Calculated properties

TASK gives a Si vacancy near the interface of pseudomorphic Si0.75Ge0.25 on Si(001) (3.4 angstroms inside the Si0.75Ge0.25 from interface 1) (remark: one site in one model; one charge is only metastable; a nearby site is lower; a lower state of another sort isn't counted; the same calculation in HSE06 missed its lab check) a transition level above valence band of Si0.75Ge0.25 (+1/0) of -0.32 eV and a transition level above valence band of Si0.75Ge0.25 (-1/-2) of -0.09 eV.
HSE06 hybrid DFT predicts that an O vacancy near the interface of SiO2 on Si0.75Ge0.25(001) strained to Si (at a depth of 0.4 Å in amorphous SiO2 from interface 1, 2-fold coordinated by Si) (remark: one site in one model; one charge is only metastable; this method missed its lab check) has a transition level above valence band of Si0.75Ge0.25 (+2/+1) of -0.03 eV, a transition level below conduction band of Si0.75Ge0.25 (+2/+1) of 0.94 eV, a transition level above valence band of amorphous SiO2 (+2/+1) of 3.74 eV, a transition level below conduction band of amorphous SiO2 (+2/+1) of 3.73 eV, a transition level above valence band of Si0.75Ge0.25 (+2/0) of -1.40 eV and a transition level below conduction band of Si0.75Ge0.25 (+2/0) of 2.31 eV.
HSE06 hybrid DFT gives a Si vacancy near the interface of HfO2/SiO2 on Si0.75Ge0.25(001) strained to Si (7.3 Å into the Si0.75Ge0.25 from interface 4, the lower (001) face of Si0.75Ge0.25 against SiO2, at a site bonded to 1 Ge + 3 Si) (remark: one site in one model; a nearby site is lower; a lower state of another sort isn't counted; includes a wider rearrangement of the stack; the carrier is trapped on other atoms nearby; this method missed its lab check) a transition level above valence band of Si0.75Ge0.25 (+1/0) of 0.02 eV, a transition level below conduction band of Si0.75Ge0.25 (+1/0) of 0.89 eV, a transition level above valence band of amorphous HfO2 (+1/0) of 3.50 eV, a transition level below conduction band of amorphous HfO2 (+1/0) of 2.06 eV, a transition level above valence band of amorphous SiO2 (+1/0) of 4.06 eV and a transition level below conduction band of amorphous SiO2 (+1/0) of 3.41 eV.